Simulation summary

Ni2GaSeS2 [P1, no. 1] by r²SCAN → rms displacement along one axis at 0 K (Ni) 0.049 Å, rms displacement along one axis at 0 K (Ga) 0.044 Å, rms displacement along one axis at 0 K (Se) 0.041 Å, rms displacement along one axis at 0 K (S) 0.050 Å